O vacancy with 2 added H atoms near the amorphous Al₂O₃/amorphous InGaZnO₄ interface (at a depth of 2.0 Å in amorphous Al₂O₃ from interface 2) was studied in TASK (remark: one site in one model; shallow levels aren't counted; the passivant doesn't stay bonded at the defect; includes a wider rearrangement of the stack; its depth differs with its charge), where its equilibrium charge state for EF = E_VBM of a-InGaZnO₄ equals 4 e and its charge state of lowest formation energy at the conduction band minimum of amorphous InGaZnO₄ equals 2 e.
interstitial O near the interface of amorphous SiO2 on amorphous InGaZnO4 (6.2 Å into the amorphous InGaZnO4 from interface 2, bonded to 1 In + 1 O + 1 Zn at charge +2, bonded to 2 Ga + 1 In + 1 Zn at charge -2) was studied in DFT-HSE06 (remark: one site in one model; shallow levels aren't counted; includes a wider rearrangement of the stack; the defect moves or rebonds away from this site; its depth differs with its charge), where its equilibrium charge state for EF = E_VBM of a-InGaZnO₄ equals 2 e and its charge state of lowest formation energy at the conduction band minimum of amorphous InGaZnO₄ equals -2 e.
missing O atom near the interface of amorphous HfO₂ with amorphous InGaZnO₄ (2.0 Å from interface 2 in a-InGaZnO₄, coordinated by 2 Ga, 1 In and 1 Zn) was studied in TASK (remark: one site in one model; shallow levels aren't counted; a nearby site is lower; a lower state of another sort isn't counted; a lower structure may be missing), where its equilibrium charge state for EF = E_VBM of a-InGaZnO₄ equals 2 e and its charge state of lowest formation energy at the conduction band minimum of amorphous InGaZnO₄ equals 0.00 e.